DFT results

| compound | symmetry | functional | result |
|---|---|---|---|
| BaNiRuP2 | I-4m2 | HSE06 | calculated band gap 0.00 eV |
| tetragonal intermetallic CaRh4In8 | I4/mmm, No. 139 | r2SCAN | E_form -0.45 eV atom⁻¹ |